Computed values

When SiC (space group P-6m2) is calculated with PBEsol+D3 (remark: doubtful: it includes the strain energy of another functional's geometry), the energy relative to the P3m1 phase is 1237 meV/atom.